| compound | symmetry | system | functional | volume [Å³ per atom] |
|---|---|---|---|---|
| Al4BP4Sb | R3m | at 3 GPa | optPBE-vdW | 20.1 |
| hexagonal Ga5 Rh1 Zr3 | P$\bar{6}$2m, hexagonal | - | GGA-PBEsol | 16.8 |
| tetragonal Ca1 Mg2 Pt2 | I4/mmm, tetragonal | - | HSE | 20.7 |
| monoclinic Cd2 Pt3 | C2/m, monoclinic | - | vdW-DF3-opt2 | 16.7 |
| orthorhombic Ga1 Nb1 Ni2 | Immm, orthorhombic | - | HISS | 12.9 |
| SrBeSbH | P3m1 | +1.5% uniaxial strain along [0001] | PET-MAD-S 1.6 (machine-learned potential) | 19.3 |
| trigonal Al1 In1 N2 | P3m1, trigonal | uniaxial [1$\bar{1}$00] strain of -1.6% | GGA-PBEsol | 12.8 |
| cubic Ga1 Ge1 Ru1 | F$\bar{4}$3m, cubic | - | HISS | 16.3 |